Relaxed structures from a DFT study of As on Si's site at the 90° Shockley partial in Si (Fd-3m)

They can include metastable forms and reference structures, such as a clean host or a free molecule. Learned potentials proposed many of the starting structures, and made any amorphous part.

The defect in the dipole's cell (AsSi575, charge +1), relaxed in r2SCAN:
576
Lattice="18.8433 -18.9121 -0.0004 21.0148 18.9121 -0.0003 0 0 15.3992" pbc="T T T"
Si 23.083 -12.991 0.045
Si 18.671 -12.201 0.042
Si 25.255 -12.157 0.035
Si 11.931 -9.848 0.035
Si 14.17 -9.047 0.001
Si 9.709 -5.785 0.049
Si 30.72 5.797 0.048
Si 28.496 9.861 0.036
Si 15.166 12.17 0.036
Si 21.759 12.22 0.034
Si 17.336 13.007 0.04
Si 23.973 13.006 0.045
Si 21.007 -16.15 0.106
Si 16.555 -15.347 0.097
Si 16.456 -12.987 0.051
Si 7.478 -6.653 0.052
Si 9.696 -3.369 0.069
Si 31.776 -2.885 0.128
Si 5.069 -2.744 0.111
Si 35.359 2.76 0.111
Si 8.647 2.898 0.128
Si 30.73 3.381 0.069
Si 4.34 3.569 0.104
Si 32.951 6.666 0.054
Si 17.239 15.359 0.104
Si 23.872 15.365 0.095
Si 19.416 16.163 0.105
Si 37.945 -0.39 0.199
Si 2.481 0.405 0.199
Si 4.739 -0.389 0.264
Si 35.686 0.404 0.264
Si 31.334 -0.607 0.534
Si 9.09 0.62 0.534
Si 29.064 -0.617 1.421
Si 11.36 0.628 1.422
Si 15.744 -0.396 1.686
Si 22.416 -0.386 1.747
Si 18.006 0.392 1.748
Si 24.678 0.404 1.686
Si 26.37 -5.923 1.839
Si 26.432 -3.585 1.798
Si 13.149 -3.473 1.822
Si 19.901 -3.541 1.822
Si 28.647 -2.899 1.781
Si 15.45 -2.742 1.816
Si 22.137 -2.735 1.811
Si 18.284 2.742 1.81
Si 24.977 2.749 1.814
Si 11.775 2.91 1.782
Si 20.521 3.542 1.822
Si 27.277 3.481 1.822
Si 13.991 3.595 1.798
Si 14.05 5.933 1.839
Si 15.295 -9.837 1.93
Si 21.947 -9.843 1.916
Si 28.519 -9.797 1.861
Si 17.527 -9.054 1.917
Si 24.143 -9.036 1.904
Si 30.736 -6.787 1.857
Si 17.56 -6.691 1.874
Si 24.164 -6.693 1.862
Si 13.087 -5.853 1.879
Si 19.793 -5.9 1.864
Si 20.625 5.902 1.855
Si 27.344 5.861 1.877
Si 16.257 6.701 1.86
Si 22.861 6.68 1.878
Si 9.685 6.799 1.857
Si 16.276 9.044 1.908
Si 22.929 9.042 1.862
Si 11.903 9.809 1.862
Si 18.472 9.866 1.898
Si 25.148 9.859 1.936
Si 17.694 -16.139 2.029
Si 19.892 -15.348 2.023
Si 13.092 -13.015 1.985
Si 19.786 -12.992 1.973
Si 15.319 -12.208 1.97
Si 21.984 -12.197 1.963
Si 10.817 -9.023 1.961
Si 10.829 -6.619 1.961
Si 32.913 -5.979 1.965
Si 6.326 -5.882 1.984
Si 32.855 -3.648 2.04
Si 6.246 -3.51 2.023
Si 34.984 -2.755 2.038
Si 8.468 -2.646 2.031
Si 31.96 2.66 2.03
Si 5.438 2.769 2.04
Si 34.18 3.525 2.023
Si 7.567 3.661 2.041
Si 7.507 5.992 1.966
Si 29.6 6.63 1.961
Si 29.613 9.034 1.96
Si 18.43 12.217 1.964
Si 25.113 12.227 1.962
Si 20.628 13.007 1.955
Si 20.535 15.367 2.026
Si 22.732 16.156 2.027
Si 1.409 -0.396 2.117
Si 39.015 0.412 2.117
Si 34.619 -0.408 2.213
Si 5.805 0.422 2.214
Si 8.086 -0.309 2.394
Si 32.338 0.323 2.393
Si 12.374 -0.303 3.417
Si 28.049 0.314 3.416
Si 25.755 -0.395 3.586
Si 14.669 0.405 3.587
Si 29.65 -3.746 3.732
Si 16.552 -3.539 3.747
Si 23.203 -3.529 3.739
Si 18.814 -2.752 3.743
Si 25.425 -2.739 3.715
Si 12.027 -2.645 3.74
Si 19.083 -0.401 3.679
Si 21.339 0.405 3.679
Si 14.997 2.75 3.715
Si 28.401 2.655 3.739
Si 21.61 2.757 3.743
Si 17.221 3.537 3.739
Si 23.872 3.541 3.746
Si 10.773 3.758 3.733
Si 18.639 -9.841 3.847
Si 25.225 -9.824 3.834
Si 20.854 -9.048 3.836
Si 27.422 -9.048 3.789
Si 14.199 -6.666 3.808
Si 20.885 -6.689 3.793
Si 27.424 -6.728 3.768
Si 29.643 -6.051 3.77
Si 16.454 -5.902 3.794
Si 23.099 -5.886 3.782
Si 17.317 5.896 3.782
Si 23.981 5.904 3.793
Si 10.778 6.063 3.77
Si 12.997 6.739 3.769
Si 19.544 6.681 3.793
Si 26.233 6.672 3.808
Si 19.508 9.041 3.837
Si 12.999 9.059 3.789
Si 15.195 9.838 3.834
As 21.785 9.854 3.846
Si 16.555 -15.347 3.947
Si 16.456 -12.987 3.901
Si 23.082 -12.991 3.895
Si 18.672 -12.201 3.892
Si 25.255 -12.158 3.885
Si 11.931 -9.848 3.885
Si 14.17 -9.047 3.851
Si 7.479 -6.653 3.904
Si 9.71 -5.785 3.899
Si 9.697 -3.369 3.919
Si 30.73 3.381 3.919
Si 30.721 5.797 3.898
Si 32.951 6.665 3.904
Si 26.266 9.052 3.851
Si 28.502 9.861 3.885
Si 15.163 12.171 3.886
Si 21.756 12.281 3.891
Si 17.333 13.009 3.895
Si 23.991 13.002 3.901
Si 23.866 15.366 3.947
Si 21.006 -16.15 3.956
Si 31.775 -2.885 3.978
Si 5.068 -2.748 3.962
Si 37.944 -0.388 4.049
Si 2.48 0.405 4.049
Si 35.358 2.76 3.961
Si 8.647 2.898 3.978
Si 4.34 3.569 3.954
Si 17.238 15.361 3.954
Si 19.415 16.166 3.957
Si 4.737 -0.391 4.114
Si 35.686 0.404 4.114
Si 31.334 -0.606 4.384
Si 9.09 0.62 4.384
Si 29.064 -0.617 5.272
Si 11.361 0.628 5.272
Si 15.744 -0.396 5.537
Si 24.678 0.404 5.536
Si 26.432 -3.585 5.649
Si 28.647 -2.899 5.632
Si 22.416 -0.386 5.598
Si 18.006 0.393 5.598
Si 11.775 2.91 5.632
Si 13.991 3.595 5.649
Si 28.519 -9.797 5.711
Si 30.736 -6.787 5.707
Si 17.56 -6.691 5.724
Si 24.164 -6.693 5.712
Si 13.087 -5.853 5.729
Si 19.793 -5.9 5.713
Si 26.37 -5.923 5.689
Si 13.15 -3.473 5.672
Si 19.901 -3.541 5.672
Si 15.45 -2.742 5.665
Si 22.137 -2.735 5.661
Si 18.284 2.742 5.661
Si 24.977 2.75 5.666
Si 20.521 3.542 5.672
Si 27.277 3.481 5.672
Si 14.05 5.933 5.689
Si 20.625 5.902 5.721
Si 27.344 5.861 5.73
Si 16.257 6.701 5.714
Si 22.86 6.681 5.718
Si 9.685 6.799 5.707
Si 11.903 9.809 5.712
Si 13.092 -13.015 5.835
Si 19.786 -12.992 5.823
Si 15.319 -12.208 5.82
Si 21.984 -12.197 5.813
Si 15.295 -9.837 5.781
Si 21.947 -9.843 5.766
Si 17.527 -9.054 5.767
Si 10.817 -9.023 5.811
Si 24.143 -9.036 5.754
Si 10.829 -6.619 5.812
Si 32.913 -5.979 5.817
Si 6.326 -5.882 5.835
Si 7.507 5.992 5.816
Si 29.6 6.63 5.811
Si 16.276 9.044 5.751
Si 22.927 9.041 5.819
Si 29.613 9.034 5.811
Si 18.472 9.866 5.785
Si 25.147 9.858 5.775
Si 18.43 12.218 5.814
Si 25.112 12.226 5.829
Si 20.628 13.008 5.841
Si 17.694 -16.139 5.88
Si 19.892 -15.347 5.873
Si 32.855 -3.648 5.89
Si 6.246 -3.51 5.875
Si 34.984 -2.754 5.89
Si 8.468 -2.646 5.88
Si 31.96 2.66 5.88
Si 5.438 2.769 5.889
Si 34.18 3.525 5.873
Si 7.567 3.661 5.89
Si 20.534 15.368 5.872
Si 22.731 16.156 5.883
Si 1.409 -0.395 5.968
Si 39.015 0.413 5.967
Si 34.619 -0.408 6.064
Si 5.805 0.422 6.063
Si 8.086 -0.31 6.243
Si 32.338 0.323 6.244
Si 12.374 -0.304 7.267
Si 28.049 0.314 7.266
Si 25.755 -0.395 7.437
Si 14.668 0.404 7.437
Si 19.083 -0.4 7.529
Si 21.339 0.407 7.529
Si 27.422 -9.048 7.639
Si 20.885 -6.689 7.643
Si 27.424 -6.728 7.618
Si 29.643 -6.051 7.62
Si 16.454 -5.902 7.643
Si 23.1 -5.886 7.632
Si 29.65 -3.746 7.582
Si 16.552 -3.539 7.596
Si 23.203 -3.529 7.589
Si 18.814 -2.751 7.593
Si 25.425 -2.738 7.565
Si 12.026 -2.646 7.589
Si 14.996 2.748 7.566
Si 28.401 2.656 7.589
Si 21.609 2.758 7.595
Si 17.219 3.536 7.59
Si 23.87 3.548 7.594
Si 10.773 3.758 7.582
Si 17.32 5.892 7.634
Si 23.975 5.913 7.648
Si 10.778 6.063 7.62
Si 12.998 6.74 7.619
Si 19.534 6.695 7.648
Si 13.002 9.059 7.637
Si 23.083 -12.991 7.744
Si 18.671 -12.201 7.742
Si 25.255 -12.157 7.735
Si 11.931 -9.848 7.735
Si 18.639 -9.841 7.697
Si 25.225 -9.824 7.684
Si 14.17 -9.047 7.701
Si 20.854 -9.048 7.686
Si 14.199 -6.666 7.658
Si 9.708 -5.785 7.748
Si 30.721 5.797 7.749
Si 26.229 6.675 7.658
Si 19.565 9.052 7.695
Si 26.256 9.055 7.706
Si 15.199 9.837 7.685
Si 21.771 9.862 7.711
Si 28.496 9.861 7.733
Si 15.166 12.17 7.735
Si 21.758 12.22 7.75
Si 21.007 -16.149 7.806
Si 16.555 -15.347 7.797
Si 16.456 -12.987 7.751
Si 7.478 -6.653 7.756
Si 9.697 -3.369 7.769
Si 31.776 -2.885 7.828
Si 5.069 -2.744 7.813
Si 35.358 2.76 7.811
Si 8.647 2.898 7.827
Si 30.73 3.381 7.769
Si 4.34 3.569 7.803
Si 32.951 6.666 7.754
Si 17.336 13.007 7.75
Si 23.973 13.006 7.756
Si 17.24 15.359 7.804
Si 23.872 15.365 7.799
Si 19.416 16.164 7.808
Si 37.944 -0.39 7.898
Si 2.481 0.405 7.899
Si 4.739 -0.389 7.965
Si 35.686 0.404 7.964
Si 31.334 -0.606 8.234
Si 9.09 0.62 8.234
Si 29.064 -0.617 9.121
Si 11.36 0.628 9.122
Si 15.744 -0.397 9.386
Si 22.416 -0.386 9.447
Si 18.006 0.393 9.448
Si 24.678 0.407 9.385
Si 26.37 -5.923 9.539
Si 26.432 -3.584 9.499
Si 13.149 -3.473 9.522
Si 19.901 -3.541 9.522
Si 28.647 -2.899 9.481
Si 15.45 -2.742 9.515
Si 22.137 -2.735 9.51
Si 18.285 2.742 9.511
Si 24.975 2.753 9.514
Si 11.775 2.91 9.482
Si 20.521 3.547 9.523
Si 27.276 3.483 9.521
Si 13.99 3.595 9.499
Si 14.051 5.933 9.539
Si 15.295 -9.837 9.631
Si 21.947 -9.843 9.616
Si 28.521 -9.797 9.56
Si 17.526 -9.054 9.617
Si 24.143 -9.036 9.604
Si 30.737 -6.787 9.556
Si 17.56 -6.691 9.573
Si 24.165 -6.692 9.562
Si 13.086 -5.853 9.579
Si 19.793 -5.9 9.563
Si 20.63 5.906 9.566
Si 27.341 5.863 9.58
Si 16.256 6.702 9.563
Si 22.862 6.699 9.575
Si 9.686 6.799 9.557
Si 16.278 9.046 9.605
Si 22.904 9.061 9.62
Si 11.905 9.809 9.561
Si 18.472 9.857 9.621
Si 25.132 9.852 9.632
Si 17.694 -16.14 9.729
Si 19.892 -15.347 9.723
Si 13.092 -13.015 9.685
Si 19.786 -12.992 9.673
Si 15.319 -12.208 9.67
Si 21.984 -12.197 9.663
Si 10.815 -9.023 9.66
Si 10.828 -6.619 9.661
Si 32.915 -5.98 9.666
Si 6.321 -5.883 9.685
Si 32.856 -3.648 9.74
Si 6.246 -3.511 9.724
Si 34.985 -2.755 9.739
Si 8.467 -2.646 9.73
Si 31.96 2.66 9.73
Si 5.438 2.77 9.739
Si 34.18 3.525 9.723
Si 7.567 3.661 9.74
Si 7.507 5.993 9.666
Si 29.598 6.63 9.661
Si 29.61 9.034 9.66
Si 18.439 12.211 9.665
Si 25.11 12.222 9.673
Si 20.634 13.009 9.678
Si 20.534 15.364 9.724
Si 22.731 16.156 9.731
Si 1.41 -0.396 9.818
Si 39.016 0.412 9.817
Si 34.619 -0.408 9.913
Si 5.806 0.424 9.913
Si 8.086 -0.309 10.093
Si 32.339 0.323 10.093
Si 12.374 -0.304 11.116
Si 28.049 0.315 11.116
Si 25.754 -0.393 11.286
Si 14.668 0.404 11.286
Si 29.65 -3.746 11.432
Si 16.552 -3.539 11.446
Si 23.203 -3.528 11.439
Si 18.814 -2.751 11.443
Si 25.425 -2.737 11.415
Si 12.026 -2.646 11.439
Si 19.083 -0.4 11.379
Si 21.339 0.407 11.379
Si 14.996 2.748 11.415
Si 28.4 2.657 11.438
Si 21.61 2.758 11.443
Si 17.219 3.537 11.439
Si 23.871 3.548 11.446
Si 10.773 3.758 11.432
Si 18.639 -9.841 11.547
Si 25.227 -9.824 11.534
Si 20.854 -9.048 11.535
Si 27.423 -9.048 11.488
Si 14.198 -6.666 11.508
Si 20.885 -6.689 11.493
Si 27.425 -6.728 11.468
Si 29.644 -6.051 11.47
Si 16.453 -5.902 11.493
Si 23.099 -5.885 11.481
Si 17.322 5.893 11.482
Si 23.974 5.91 11.493
Si 10.778 6.063 11.47
Si 12.997 6.74 11.468
Si 19.535 6.698 11.493
Si 26.227 6.677 11.508
Si 13 9.059 11.489
Si 19.57 9.056 11.536
Si 15.196 9.836 11.534
Si 21.782 9.855 11.547
Si 16.555 -15.347 11.646
Si 16.456 -12.987 11.601
Si 23.083 -12.99 11.594
Si 18.671 -12.201 11.591
Si 25.256 -12.157 11.585
Si 11.929 -9.848 11.585
Si 14.169 -9.047 11.551
Si 7.478 -6.653 11.604
Si 9.708 -5.785 11.598
Si 9.697 -3.369 11.619
Si 30.729 3.381 11.618
Si 30.719 5.797 11.598
Si 32.95 6.666 11.603
Si 26.258 9.057 11.551
Si 28.496 9.86 11.584
Si 15.167 12.17 11.585
Si 21.756 12.215 11.591
Si 17.338 13.006 11.595
Si 23.97 13.003 11.601
Si 23.872 15.363 11.646
Si 21.007 -16.149 11.656
Si 31.776 -2.885 11.678
Si 5.068 -2.745 11.662
Si 37.944 -0.389 11.748
Si 2.481 0.406 11.749
Si 35.358 2.76 11.661
Si 8.647 2.898 11.677
Si 4.34 3.569 11.653
Si 17.241 15.358 11.653
Si 19.416 16.166 11.656
Si 4.739 -0.389 11.814
Si 35.686 0.405 11.814
Si 31.334 -0.607 12.083
Si 9.09 0.62 12.083
Si 29.064 -0.617 12.971
Si 11.36 0.628 12.971
Si 15.744 -0.397 13.236
Si 24.678 0.406 13.236
Si 26.432 -3.584 13.348
Si 28.647 -2.899 13.331
Si 22.416 -0.386 13.297
Si 18.006 0.393 13.297
Si 11.775 2.91 13.331
Si 13.99 3.595 13.348
Si 28.52 -9.797 13.412
Si 30.737 -6.787 13.407
Si 17.56 -6.691 13.423
Si 24.165 -6.692 13.411
Si 13.086 -5.853 13.428
Si 19.793 -5.9 13.413
Si 26.37 -5.923 13.388
Si 13.149 -3.473 13.372
Si 19.901 -3.541 13.372
Si 15.45 -2.742 13.365
Si 22.137 -2.735 13.36
Si 18.285 2.742 13.36
Si 24.975 2.752 13.365
Si 20.521 3.547 13.371
Si 27.276 3.483 13.372
Si 14.051 5.933 13.388
Si 20.63 5.906 13.41
Si 27.341 5.863 13.427
Si 16.256 6.702 13.41
Si 22.862 6.699 13.421
Si 9.686 6.799 13.407
Si 11.904 9.809 13.412
Si 13.092 -13.015 13.534
Si 19.786 -12.992 13.522
Si 15.319 -12.208 13.52
Si 21.984 -12.197 13.513
Si 15.295 -9.837 13.48
Si 21.947 -9.843 13.465
Si 17.526 -9.054 13.467
Si 10.814 -9.023 13.511
Si 24.143 -9.036 13.454
Si 10.828 -6.619 13.511
Si 32.915 -5.98 13.515
Si 6.321 -5.882 13.533
Si 7.507 5.993 13.516
Si 29.598 6.63 13.511
Si 16.278 9.046 13.453
Si 29.61 9.034 13.51
Si 22.904 9.061 13.463
Si 18.472 9.857 13.461
Si 25.132 9.852 13.478
Si 18.439 12.211 13.512
Si 25.11 12.222 13.517
Si 20.634 13.009 13.518
Si 17.694 -16.14 13.579
Si 19.892 -15.348 13.572
Si 32.856 -3.648 13.59
Si 6.246 -3.511 13.572
Si 34.985 -2.755 13.588
Si 8.467 -2.646 13.58
Si 31.96 2.66 13.58
Si 5.438 2.77 13.589
Si 34.18 3.525 13.573
Si 7.567 3.662 13.59
Si 20.534 15.364 13.572
Si 22.731 16.156 13.578
Si 1.41 -0.396 13.667
Si 39.016 0.412 13.667
Si 34.619 -0.408 13.763
Si 5.806 0.424 13.763
Si 8.086 -0.309 13.943
Si 32.338 0.323 13.943
Si 12.374 -0.304 14.966
Si 28.049 0.314 14.966
Si 25.755 -0.395 15.136
Si 14.668 0.404 15.136
Si 19.083 -0.4 15.228
Si 21.339 0.407 15.228
Si 27.422 -9.048 15.338
Si 20.885 -6.689 15.342
Si 27.424 -6.728 15.318
Si 29.643 -6.051 15.319
Si 16.454 -5.902 15.343
Si 23.099 -5.886 15.331
Si 29.65 -3.746 15.282
Si 16.552 -3.539 15.296
Si 23.203 -3.529 15.289
Si 18.814 -2.751 15.293
Si 25.425 -2.738 15.265
Si 12.026 -2.646 15.289
Si 14.996 2.748 15.264
Si 28.401 2.656 15.288
Si 21.609 2.758 15.291
Si 17.219 3.536 15.288
Si 23.87 3.547 15.297
Si 10.773 3.758 15.282
Si 17.32 5.892 15.329
Si 23.975 5.912 15.337
Si 10.778 6.063 15.32
Si 12.998 6.74 15.318
Si 19.534 6.695 15.337
Si 13.002 9.059 15.34
Si 18.639 -9.841 15.397
Si 25.225 -9.824 15.384
Si 20.854 -9.048 15.385
Si 14.199 -6.666 15.358
Si 26.229 6.675 15.358
Si 19.565 9.052 15.377
Si 26.256 9.055 15.395
Si 15.199 9.837 15.383
Si 21.771 9.863 15.383
